First-principles data

CdH5Rb3 in I4/mcm, no. 140, (001) in-plane biaxial strain of +2.4% by DFT-PBEsol (remark: without LO-TO splitting) -> highest Γ-point phonon frequency 1427 cm⁻¹
LaAgSb2 in P4/nmm by PET-MAD-S 1.6 (machine-learned potential) -> V/N 26.7 Å³/atom
RuTi4W in P4/mmm, no. 123 by DFT-HSE06 (remark: doubtful: it includes the strain energy of another functional's geometry) -> E_form -0.23 eV atom⁻¹
Ga3S2Se in P-1, no. 2 by HSE06+D3(BJ) -> m_h* (harmonic average over directions) 0.372 m₀, Voigt–Reuss–Hill shear modulus 24.46 GPa, Young's modulus E in the Hill approximation 60.82 GPa, highest Γ-point phonon frequency of the simulation cell 361.7 cm⁻¹, ΔH_mix relative to GaS (R-3m) and GaSe (R-3m) 2.836 meV/atom, polycrystalline Poisson's ratio ν (Hill average) 0.243
Ge9Si2Sn in P3m1, no. 156 by DFT-r2SCAN (remark: metallic, and in good metals electrons carry most of the heat; the lattice part leaves out scattering by electrons, so may be too high) -> lowest optical phonon frequency at Γ (imaginary shown as negative) 37.94 cm⁻¹, isotropic average of the lattice thermal conductivity tensor at 300 K 31.23 W/mK, lattice thermal conductivity perpendicular to the c axis at 300 K 37.86 W/mK, directionally averaged lattice thermal conductivity at 300 K without isotope scattering 35.57 W/mK
AlPt2 in I4/mmm, no. 139 by DFT-PBEsol -> electrical resistivity at 300 K 4.9 μΩ cm
BCHf in P63/mmc, no. 194 by r2SCAN+D3(BJ)-ATM -> V/N 9.3 Å³/atom
InS in Pnnm, +1% biaxial strain in the (001) plane, other dimensions held by MACE-MPA-0 (machine-learned potential) -> strain energy E_s 1.507 meV/atom, mean in-plane stress (negative in compression) 0.948 GPa
CaZrIr2 in P4/mmm, -3% biaxial strain in the (001) plane by DFT-r2SCAN (remark: without LO-TO splitting) -> highest Γ-point phonon frequency 255 cm⁻¹
C2TiW in Amm2, no. 38 by DFT-PBEsol -> E_form -0.22 eV atom⁻¹
ZrRuAl2 in F-43m by DFT-PBEsol -> elastic stiffness coefficient c44 94.95 GPa, polycrystalline Poisson's ratio ν (Hill average) 0.381
PtTe2 in Fd-3m, no. 227 by DFT-r2SCAN -> theoretical density 8.419 g/cc, mean distance to the closest neighbouring atom 2.693 angstrom, a-axis lattice constant 11.24 angstrom, mean bond length between the Te site and its 3 nearest neighbours 2.693 angstrom [expt.: PtTe2 (moncheite, P-3m1): density = 10.16 g/cm³]
AgInLaSr in F-43m, no. 216 by LAK -> V/N 32.5 Å³/atom
ordered BaSe0.8Te0.2 in Immm, no. 71 by DFT-r2SCAN (remark: doubtful) -> conduction-band effective mass 0.42 m₀
LiRu2W in Fm-3m, no. 225 by DFT-PBEsol -> V/N 13.3 Å³/atom
Ga5In2N7 in R3m, no. 160 by HSEsol -> conduction-band effective mass 0.17 m₀
AsBaBiSb in Cm, no. 8 by DFT-PBEsol -> E_form -0.49 eV atom⁻¹
GeHf3O8 in Immm, no. 71 by HSE06+BSE -> refractive index at λ = 589 nm from the Bethe–Salpeter equation 2.104
Au2ZnSiTe4 in I-4 by PET-OMat-S (machine-learned potential) -> lowest optical phonon frequency at Γ (imaginary shown as negative) 14.95 cm⁻¹
CoNiPtSi3 in R3m, no. 160 by r2SCAN+rVV10 -> V/N 13.4 Å³/atom
C2MoTa3Zn2 in P3m1, no. 156 by rev-vdW-DF2 (remark: doubtful: it includes the strain energy of another functional's geometry) -> E_form -0.37 eV atom⁻¹
AgCsMgS2 in Cmme, no. 67, (010) in-plane biaxial strain of +1.5% by DFT-PBEsol -> lowest optical phonon frequency at Γ (imaginary shown as negative) 27.86 cm⁻¹
Bi2Sb4O8S in P-1 by BEEF-vdW -> calculated band-gap energy 1.97 eV
HfS5SeSn2 in Cm, no. 8, uniaxial [001] strain of -1.5% by rVV10 (remark: without LO-TO splitting) -> highest Γ-point phonon frequency 310 cm⁻¹